Simulation summary

crystal	system	method	remark	isotropic hyperfine parameter a(⁶⁹Ga) [MHz]	anisotropic part (A∥ − a_iso)/2 of the ⁶⁹Ga hyperfine interaction [MHz]
hexagonal GaN	complex of an indium-on-gallium substitution and a boron-on-gallium substitution, charge +1, spin 1/2, about C1 symmetry, nucleus: Ga with 4 N at 1.93 to 1.95 Å, 1.93 Å from the atom with the most spin, the higher in isotropic coupling's size of 2 such	r²SCAN on HSE06 geometries	the isotropic part lacks core polarization; in a test radical the isotropic part was over 25% off the all-electron value	-101	-0.46